First-principles data

With PBEsol, we obtain for Ce-doped tetragonal HfO2 (P42/nmc) with 9.38% of the cation sites substituted (zero external stress, random alloy modelled by one Hf29Ce3O64 SQS) (remark: the same calculation in r2SCAN+rVV10 missed its lab check) a relative energy with respect to the ferroelectric Pca2_1 phase of 49.2 meV per formula unit. With rev-vdW-DF2, we obtain for CF2* → CF* + F* on Ir(211) (remark: this method missed its lab check) an E_a from the adsorbed reactant of 0.67 eV. With r2SCAN+rVV10, we obtain for one Ti atom on free-standing pristine monolayer 1H-MoS2, at 4% biaxial tension (adsorbed state, relaxed) (remark: this method missed its lab check) an absolute out-of-plane displacement from the sheet mid-plane of 2.92 angstrom. With r2SCAN+rVV10, we obtain for an inhibitor layer of pyridine (bound by pyridine + H* → C5H6N*) on amorphous WO3 with 4.1 OH/nm² (model of the native oxide on W) (supercell area 1.46 nm², surface density 0.7 molecules per nm²) (remark: one patch of a glass that a learned potential made; this layer may not form) a slab HOMO energy vs. vacuum of -6.99 eV and a lowest unoccupied eigenvalue of the slab, aligned to the vacuum level of -4.21 eV. With HSE06, we obtain for Cr_i diffusion in IGZO (P2/m, monoclinic) (with its cations ordered, path: the lowest for long-range travel along one line, charge +3) (remark: depends on the cell's size; a rival form or path lies close; the supercell may bias an open shell's anisotropy; not checked against measurements) a strain derivative of the migration barrier for biaxial strain in the (001) plane (tensile positive) of -191 meV/% and a strain coefficient of the migration energy under uniaxial tension along [100] of -117 meV/%. With r²SCAN, we obtain for R3m InGaZnO4 with 25% of the In atoms replaced by Hf (3.1×10²¹ cm⁻³) (periodically doped crystal, Ga and Zn segregated by layer, neutral dopants, cell held at the pristine r2SCAN size and shape, no spin-orbit interaction) (remark: not checked against measurements) a number of delocalised electrons contributed per dopant of 1. Calculations on a surface O atom (bonded to H, and to Cl of the adsorbate; donating an H bond to O; 1.2 Å above the adsorbate-free surface's top heavy atom) beside reacted Cl2 (split into Cl (on Zr) and ClHO (with OH from the slab, on Zr)) on hydroxylated monoclinic ZrO2 (-111) facet with 4.5 μ-OH groups per nm² (areal coverage of 0.75 per square nanometer) with PBEsol ΔSCF on r2SCAN+rVV10 geometries (remark: its lab check passed, but had no case like this; other products may be lower; less sure, as electrons probably drifted into a level that the hole pulls down) yield an O 1s core-electron binding energy (CEBE) from the adsorbate-free substrate's vacuum level on a scale anchored to one measured line of 537.06 eV and an E_B(O 1s) − E_B(substrate O 1s) of 2.23 eV. With rev-vdW-DF2//r2SCAN+rVV10, we obtain for the reaction O-MoCl4* + H2 → O-MoHCl3* + HCl (co-reactant's ligand exchange; following O-H* + MoCl5 → O-MoCl4* + HCl; the grafted Mo is bonded to one O of the surface) on α-cristobalite SiO2(101) surface with a single-silanol density of 4.9 nm⁻² (1.63 nm² surface cell) (remark: not checked against measurements) a binding energy before reaction (negative if bound) of -0.08 eV, a reaction energy with both reactants and products at infinite separation of 0.95 eV, an energy of the adsorbed products relative to the separated reactants, before desorption of 0.68 eV and an energy cost of desorbing the gaseous product from the surface of 0.27 eV. With r²SCAN, we obtain for calcium fluoride (Fm-3m, cubic) (fluorite lattice, pulled along [111], free to deform laterally and in shear) (remark: past the first instability in r2SCAN) a separation of the calcium–fluorine neighbours most extended by the load at 12.5% applied tensile strain of 2.636 angstrom, a separation of the calcium–fluorine neighbours most extended by the load at 15% applied tensile strain of 2.703 angstrom, a separation of the calcium–fluorine neighbours most extended by the load at 17.5% applied tensile strain of 2.773 angstrom and a separation of the calcium–fluorine neighbours most extended by the load at 20% applied tensile strain of 2.844 angstrom. With ωB97M-V/SMD//B3LYP-D4 with 12 explicit outer waters plus a DLPNO-CCSD(T) correction found without them, we obtain for the reaction [SbCl(OH)5]⁻(aq) ⇌ [SbOCl(OH)4]²⁻(aq) + H⁺(aq) (remark: the same calculation in ωB97M-V/SMD missed its lab check; the method's mean absolute error on like measurements is 1.9 log units) a pKa (25 °C) of 13.2. With ωB97X-D3(BJ), we obtain for gaseous nPrCOOH⁺ (doublet, rearranged, cation of: butyric acid) a zero-point vibrational energy (ZPVE) of 3.204 eV. Calculations on a free-standing rock-salt (Fm-3m) MgO(100) slab with 8 cation layers ((2×2) cell, peroxide-type oxygen coverage of 1 added O per 35 Å² on each side) with PBEsol on r2SCAN+rVV10 geometries (remark: not checked against measurements) yield a surface energy γ (mean of both faces, relative to the crystal and free O2 at 0 K) of 1.34 J/m², an energy relative to the bulk rock salt (Fm-3m) phase and free O2 at 0 K of 182.8 meV per cation, an oxygen adsorption energy E_ads per adatom in the peroxo configuration, with respect to the clean film and O2 (exothermic if negative) of 0.735 eV and a magnitude of the vacuum-level offset between the two faces of 0.00 eV.